DFT results

ordered Cd0.5Zn0.5Se0.25Te0.75 (space group P-4m2) by BEEF-vdW => E_form -0.49 eV/atom
Mg4SnS3Se2 (space group Imm2) by PET-OMAD-S (machine-learned potential) => E_form -1.16 eV/atom
Hf3Si5 (space group P-62m) by DFT-PBEsol => E_form -0.54 eV/atom
K3Ag3Bi2 (space group R-3m) by r2SCAN-L => E_form -0.32 eV/atom
BaTiF6 (space group Cmme) by SCAN+rVV10 => E_form -3.91 eV/atom
K2NaIrF6 (space group Fm-3m) by WC (remark: doubtful: it includes the strain energy of another functional's geometry) => E_form -2.29 eV/atom
Li2TiF6 (space group P-31m) by LAK => E_form -3.60 eV/atom
ordered In0.5Ga0.5S0.5Se0.5 (space group R3m) by MACE-MPA-0+D3(BJ) (machine-learned potential) => E_form -0.58 eV/atom
Hf2NbTe6 (space group P-31m) by rVV10 => E_form -0.60 eV/atom
ordered ZnS0.8Te0.2 (space group R3m) by DFT-HSE06 => E_form -0.85 eV/atom
C15 NaPt2 (space group Fd-3m) by MS-PBEl => E_form -0.34 eV/atom
ZnIn6SiN8 (space group P-42m) by DFT-r2SCAN => E_form -0.22 eV/atom
Pb2Hg3Te5 (space group I-4m2) by DFT-PBEsol => E_form -0.09 eV/atom
PtIn4 (space group Pm-3m) by DFT-r2SCAN => E_form -0.16 eV/atom
CGe2 (space group I41/amd) by vdW-DF-C09 (remark: doubtful: it includes the strain energy of another functional's geometry) => E_form 0.62 eV/atom
HfGeO4 (space group Pmmm) by DFT-PBEsol => E_form -2.61 eV/atom